Simulation summary

Sb on Ti's site in amorphous Ti42Si8N50, mean over sites; PBEsol on r²SCAN geometries (remark: not checked against measurements; a learned potential made the glass; some hops differ from the host atom's; sites were chosen for an easy hop of the host's atom); energy gained on bringing a Ti vacancy from far away to a neighbouring site 0.37 eV
amorphous TiN with one Ti atom replaced by Be, mean over sites; PBEsol on r²SCAN geometries (remark: not checked against measurements; a learned potential made the glass; only 2 sites gave a value; sites were chosen for an easy hop of the host's atom); energy gained on bringing a Ti vacancy from far away to a neighbouring site -0.13 eV
amorphous Ti38B25N37 with one Ti atom replaced by Sn, mean over sites; RPBE on r²SCAN geometries (remark: not checked against measurements; a learned potential made the glass; some hops don't start from their lowest state; some hops differ from the host atom's; sites were chosen for an easy hop of the host's atom); energy gained on bringing a Ti vacancy from far away to a neighbouring site 0.28 eV; excess activation energy of vacancy-mediated hopping over Ti's own (hop barrier difference less vacancy binding) -1.19 eV